Simulation summary

Task: estimate the RPBE//rev-vdW-DF2 result for transfer of one H atom from adsorbed cyclo[CCHCHCHCHCH] to the surface, giving cyclo[CCCHCHCHCH]*, on the aluminum-terminated (100) facet of RuAl.
Answer: activation barrier from the adsorbed reactant 1.43 eV

Q: What does r²SCAN+rVV10//rev-vdW-DF2 give for the reaction Mo((CH3)3CN)2(N(CH3)2)2* → Mo((CH3)3CN)2(CH3NCH2)(N(CH3)2)* + H* on Mo(111) (remark: the same calculation in rev-vdW-DF2 missed its lab check)?
A: The activation barrier from the adsorbed reactant is 0.13 eV and the energy of the transition state relative to the gas-phase reactant is -5.46 eV.

Q: What does RPBE//rev-vdW-DF2 give for the decomposition step of surface-bound cyclic CH(O)CHCHCHCHCH to cyclic CCHCH(O)CHCHCH plus adsorbed H on Ru(0001)?
A: The activation barrier from the adsorbed reactant is 0.92 eV.

Task: estimate the r²SCAN+rVV10//rev-vdW-DF2 result for the reaction CH3CCC(CH3)O* → CH3CCCCH3* + O* on Al/Ni-terminated NiAl(110) (remark: the same calculation in rev-vdW-DF2 missed its lab check).
Answer: activation barrier from the adsorbed reactant 0.83 eV and energy of the transition state relative to the gas-phase reactant -2.16 eV